| Formula | Symmetry | Functional | DOS near E$_F$ (about ±0.2 eV) [states/eV per atom] |
|---|---|---|---|
| Sn2TiSe6 | C2/m | rVV10 | 0.365 |
| AlAs$_2$Ga$_3$N$_2$ | No. 156 | r2SCAN | 0.068 |